formula, space group, case, method, average volume per atom [Å3/atom]
monoclinic Mg₂Nb₂S₇ (magnesium niobium sulfide), "C2/m, #12", -, HSE, 25
cubic Ru-Sn compound RuSn, "Pm3̄m, #221", -, TM, 16
MgTi5, P-6m2, at 10 GPa, EAM (force field), 17
orthorhombic SrMg₂BiSb (strontium magnesium bismuth antimonide), "Cmcm, #63", -, PBEsol+D3(BJ), 28
Al3GaP2Bi2, C2, -, PET-MAD-S 1.6 (machine-learned potential), 26
orthorhombic SiGeO₄, "Pnc2, #30", -, rigid-ion Morse (force field), 9
monoclinic Ni-Ag-Al compound Ni₂AgAl₃, "P2/m, #10", -, HSE, 13
hexagonal Ag-Y-Zn compound AgYZn₄, "P6/mmm, #191", -, r²SCAN, 18
orthorhombic MgZn₃Se₂Te₂, "Amm2, #38", -, GGA-PBEsol, 26
PtNiAgAl3, P4mm, -, AM05, 14
cubic Ti-Ag-Ni-Al compound TiAgNiAl, "F4̄3m, #216", -, r²SCAN, 14
LaPtSn3, I4mm, -, PET-OMAD-S (machine-learned potential), 25